Computed values

Calculations on the 119Sn Mössbauer spectrum of hexagonal HfCuSn (No. 186) with r²SCAN yield an isomer shift (IS) at the Sn site relative to CaSnO3 or SnO2 of 1.47 mm/s, a Sn Mössbauer ΔE_Q of -0.31 mm/s, a principal EFG component V_zz at the Sn site of 3.76 ×10²¹ V/m² and an asymmetry parameter η of the Sn EFG tensor of 0.00.
With r²SCAN, we obtain for the 119Sn Mössbauer spectrum of CuSn(SO4)2 (P-1) an isomer shift (IS) at the Sn site relative to CaSnO3 or SnO2 of 4.67 mm/s, a Sn Mössbauer ΔE_Q of 0.31 mm/s, a principal EFG component V_zz at the Sn site of -3.39 ×10²¹ V/m² and an asymmetry parameter η of the Sn EFG tensor of 0.85.
Calculations on the 119Sn Mössbauer spectrum of Ba4MnSn3O12 (Im-3m) with r²SCAN yield an isomer shift (IS) at the Sn site relative to CaSnO3 or SnO2 of 0.06 mm/s, a Sn Mössbauer ΔE_Q of -0.40 mm/s, a principal EFG component V_zz at the Sn site of 4.84 ×10²¹ V/m² and an asymmetry parameter η of the Sn EFG tensor of 0.00.
With r2SCAN+rVV10, we obtain for the 119Sn Mössbauer spectrum of monoclinic SnH2F2 (No. 4) an isomer shift (IS) at the Sn site relative to CaSnO3 or SnO2 of 3.32 mm/s, a Sn Mössbauer ΔE_Q of 2.04 mm/s, a principal EFG component V_zz at the Sn site of -24.5 ×10²¹ V/m² and an asymmetry parameter η of the Sn EFG tensor of 0.16.
Calculations on the 119Sn Mössbauer spectrum of hexagonal Sc4SnC2Bi (No. 187) with r²SCAN yield an isomer shift (IS) at the Sn site relative to CaSnO3 or SnO2 of 2.21 mm/s, a Sn Mössbauer ΔE_Q of 3.04 mm/s, a principal EFG component V_zz at the Sn site of -36.6 ×10²¹ V/m² and an asymmetry parameter η of the Sn EFG tensor of 0.00.
With r2SCAN+rVV10, we obtain for the 119Sn Mössbauer spectrum of LiAgSnCl4 (Imma) an isomer shift (IS) at the Sn site relative to CaSnO3 or SnO2 of 4.41 mm/s, a Sn Mössbauer ΔE_Q of 0.22 mm/s, a principal EFG component V_zz at the Sn site of -2.59 ×10²¹ V/m² and an asymmetry parameter η of the Sn EFG tensor of 0.17.
With r²SCAN, we obtain for the 119Sn Mössbauer spectrum of tetragonal Ta4Ru5Sn (No. 123) an isomer shift (IS) at the Sn site relative to CaSnO3 or SnO2 of 1.31 mm/s, a Sn Mössbauer ΔE_Q of 0.56 mm/s, a principal EFG component V_zz at the Sn site of -6.75 ×10²¹ V/m² and an asymmetry parameter η of the Sn EFG tensor of 0.00.
With r²SCAN, we obtain for the 119Sn Mössbauer spectrum of triclinic ZnSnF4 (No. 2) an isomer shift (IS) at the Sn site relative to CaSnO3 or SnO2 of 3.83 mm/s, a Sn Mössbauer ΔE_Q of 1.61 mm/s, a principal EFG component V_zz at the Sn site of -19.2 ×10²¹ V/m² and an asymmetry parameter η of the Sn EFG tensor of 0.27.
With r²SCAN, we obtain for the 119Sn Mössbauer spectrum of tetragonal Ba5Zn2Sn (No. 140) an isomer shift (IS) at the Sn site relative to CaSnO3 or SnO2 of 1.90 mm/s, a Sn Mössbauer ΔE_Q of -0.43 mm/s, a principal EFG component V_zz at the Sn site of 5.15 ×10²¹ V/m² and an asymmetry parameter η of the Sn EFG tensor of 0.04.
With r²SCAN, we obtain for the 119Sn Mössbauer spectrum of hexagonal Mg3PdAl3Sn2 (No. 189) an isomer shift (IS) at the Sn site relative to CaSnO3 or SnO2 of 1.90 mm/s, a Sn Mössbauer ΔE_Q of -0.03 mm/s, a principal EFG component V_zz at the Sn site of 0.33 ×10²¹ V/m² and an asymmetry parameter η of the Sn EFG tensor of 0.00.
With r²SCAN, we obtain for the 119Sn Mössbauer spectrum of orthorhombic BaAgIn2Sn (No. 44) an isomer shift (IS) at the Sn site relative to CaSnO3 or SnO2 of 1.98 mm/s, a Sn Mössbauer ΔE_Q of 0.58 mm/s, a principal EFG component V_zz at the Sn site of -6.55 ×10²¹ V/m² and an asymmetry parameter η of the Sn EFG tensor of 0.63.
With r2SCAN+rVV10, we obtain for the 119Sn Mössbauer spectrum of monoclinic CeAg2SnBr8 (No. 10) an isomer shift (IS) at the Sn site relative to CaSnO3 or SnO2 of 3.38 mm/s, a Sn Mössbauer ΔE_Q of 0.54 mm/s, a principal EFG component V_zz at the Sn site of -6.36 ×10²¹ V/m² and an asymmetry parameter η of the Sn EFG tensor of 0.32.